DFT results

2H-MoSe2 (space group P63/mmc) with Nb replacing 4.17% of the Mo atoms (6.7×10²⁰ cm⁻³), bulk layered crystal, periodic array of neutral dopants, at the undoped r2SCAN+rVV10 lattice, no spin-orbit coupling by r2SCAN on r2SCAN+rVV10 geometries (remark: not checked against measurements) -> EF depth below EV (undoped host in the RBA, same hole density p) 0.287 eV, D(EF) for rigid bands of the pure host at matched hole density 3.8e+21 per eV per cm³
gaseous IrMe(CO), name: carbonyl(methyl)iridium by binary-encounter-Bethe (BEB) theory on Hartree-Fock orbitals with an ωB97M-V threshold (remark: not checked against measurements; Hartree-Fock's electronic state may differ from DFT's) -> peak electron-impact total ionization cross section (TICS) 12.5 Å², position of the maximum in the electron ionisation cross-section 76 eV
the reaction HCOOH* → COOH* + H* on Rh(111) precovered with 3.0 CH2CHCH2 per nm², 1.01 nm² cell by rev-vdW-DF2 (remark: not checked against measurements) -> ΔE of reaction with adsorbates at infinite separation -0.79 eV
amorphous SiO2 with a surface OH density of 4.1 nm⁻², surface O atom (bonded to H and Si; 0.4 Å below the surface's top heavy atom; one of 4 alike) by r2SCAN ΔSCF on r2SCAN+rVV10 geometries (remark: its lab check passed, but had no case like this; one small patch, and a learned potential made the glass; the surface is metastable, as it has a lower form) -> O 1s XPS binding energy on the vacuum scale with single-line experimental calibration 538.92 eV, ΔEB(O 1s) relative to the substrate line 0.72 eV, O 1s core-level shift excluding final-state screening, relative to the same line of the substrate -0.10 eV, final-state relaxation term in BE(O 1s) − BE(substrate O 1s) 0.82 eV
the aqueous oxidation of the Ga-As bond of Ga(OH)2(H2O)-AsH2 (a cluster model of GaAs) by H2O2, no further explicit waters, etchant at 1 mol/L, multistep oxidation by ωB97M-V/SMD//B3LYP-D4 (remark: this method missed its lab check; B3LYP-D4 and ωB97M-V disagree, so the saddle may be misplaced; probably too high, as this functional overestimates saddles with a long O-O bond; the metal has fewer neighbors than in many solids, so may react far more easily than its film; the metal may hold too few waters; ωB97M-V's barriers on metals are below measured ones) -> ΔG‡ at 25 °C (maximum rise in G from the reactants or any prior minimum) 125.6 kJ mol⁻¹, log10(k_Eyring/s⁻¹) per bond at 25 °C with 1 mol/L etchant -9.2
clean (100)-oriented TiN surface, reaction Ru(EtCp)2 → C14H17Ru* + H* (by C-H scission, with the H going to the surface's N; Ru(EtCp)2 = bis(ethylcyclopentadienyl)ruthenium), 1.16 nm² cell by rev-vdW-DF2//r2SCAN+rVV10 (remark: r2SCAN+rVV10 missed its lab check on barriers; crowded by its periodic images; its electronic state is in doubt) -> ΔE‡ (from the adsorbed state) 1.03 eV
Al2Au3Sr (Pnma), r2SCAN structure, axes b < c < a by DFT-r2SCAN -> average Fermi velocity 5.20 ×10⁵ m/s
amorphous 2:2:1 indium-gallium-zinc oxide, O atom (bonded to 2 In and 1 Ga at 1.88 to 2.19 Å), defect-free, quenched sample 6 by LAK on r2SCAN geometries (remark: such values missed their lab check; a learned potential made the glass) -> ¹⁷O C_Q 4.32 MHz